First-principles data

Calculations on TiV2Fe [Immm] with r²SCAN yield a C11 of 372 GPa, a C12 of 133 GPa, a C13 of 98.4 GPa, a C22 of 333 GPa, a C23 of 143 GPa and a C33 of 338 GPa.